DFT results

1. beta-tin: PW91 lowest zone-center optical phonon frequency (negative if imaginary) 46.31 cm^-1